We ran HSE06 on YScInN3(1 0 0) [P4/nmm, No. 129] (6.6 Å thick film) and found that its ionization potential is 4.22 eV.
We ran r2SCAN on Cu2SiS3(0 1 0) [Imm2, No. 44] (10.8 Å thick film) and found that its ionization potential is 4.76 eV.
When an atomically thin sheet of Mo4Se7S [R3m, No. 160] (1L nanosheet) is calculated with HSE06+D3 (remark: doubtful), the ionization potential is 5.72 eV.
We ran LDA on CaPbO3(1 0 0) [Pnma, No. 62] (11.8 Å thick film) and found that its ionization potential is 6.33 eV.
When chalcopyrite ZnSnN2(1 1 0) [I-42d, No. 122] (10.0 Å thick film) is calculated with r2SCAN, the ionization potential is 5.52 eV.
When a neutral S vacancy (3-fold site) in a sheet of Sb2STe2 (40-atom cell) is calculated with LDA (remark: doubtful: the cells may differ in a second way, such as a distortion that only some of them made, so their differences needn't come from the stated change), the ionization potential is 5.39 eV.
When Mg2HfO4(1 0 0) [C2/m, No. 12] (15.8 Å thick film) is calculated with rev-vdW-DF2, the ionization potential is 6.51 eV.
When Li2RaGeSe4(1 0 0) [I-42m, No. 121] (10.5 Å thick film) is calculated with r2SCAN, the ionization potential is 5.94 eV.
When Te substituting for Se (site 1 of 2) in a sheet of Ge4SSe3 (8.33% Te) is calculated with WC, the ionization potential is 4.32 eV.
We ran HISS on SrO2(1 1 0) [Immm, No. 71] (9.1 Å thick film) and found that its ionization potential is 5.54 eV.
When Ga4BNP4(0 1 0) [Cm, No. 8] (7.2 Å thick film) is calculated with PBEsol, the ionization potential is 5.19 eV.
When CsHSe(11-20) [R3m, No. 160] (8.4 Å thick film) is calculated with PBEsol, the ionization potential is 4.36 eV.
We ran HSE06 on Cu2HfS3(1 0 0) [P21/m, No. 11] (6.0 Å thick film) and found that its ionization potential is 5.49 eV.
We ran LAK on an atomically thin sheet of Sn3PtS8 [R-3m, No. 166] (2L) and found that its ionization potential is 6.89 eV.
When AgGaOS(0 0 1) [P21/c, No. 14] (8.7 Å thick film) is calculated with HISS, the ionization potential is 7.26 eV.
We ran PBE0@PBE on Ba2TlPCl2(11-20) [P-6m2, No. 187] (4.4 Å thick film) and found that its ionization potential is 3.72 eV.
When a (001)-oriented film of VSiO3 (ca. 10 Å thick, in the ordered crystal's own setting, outermost O sites occupied by Se) is calculated with HSE06, the ionization potential is 5.48 eV.
We ran r²SCAN+rVV10 on the (010) surface of OsTe2 [Pnnm] (12.8 Å film) and found that its ionization potential is 4.89 eV.
When Pb5Se4Te(1 0 0) [I4/mmm, No. 139] (8.7 Å thick film) is calculated with r2SCAN, the ionization potential is 4.73 eV.
We ran LDA on an atomically thin sheet of BiSbSeTe2 (remark: doubtful) and found that its ionization potential is 5.44 eV.
When a (1 0 0)-oriented surface of weissbergite (TlSbS2) [P-1, No. 2] (8.6 Å thick film) is calculated with PBEsol, the ionization potential is 4.98 eV.
When a sheet of LuOBr [R-3m] (1 layer) is calculated with LDA, the ionization potential is 7.28 eV.
We ran HSEsol on the (010) surface of InGa3PAs3 [P1] (6.0 Å film) and found that its ionization potential is 5.52 eV.
We ran HSE06 on Gd2ZrO5(0 0 1) [Cmcm, No. 63] (16.3 Å thick film) and found that its ionization potential is 4.85 eV.